Computed values

| Compound | Case | Theory | Remark | net μ_spin per cell [μB] | Largest local magnetic moment (spin contribution) [μB] |
|---|---|---|---|---|---|
| epsilon-InSe | beryllium substituting for selenium (site 2 of 2), 1 in 16 | r²SCAN+D3(BJ) | doubtful | 0.222 | 0.057 |